Simulation summary

Compound; Space group; Functional; Remark; Formation energy [eV/atom]
MnCoO4; C2/m; optB86b-vdW; doubtful: it includes the strain energy of another functional's geometry; -1.41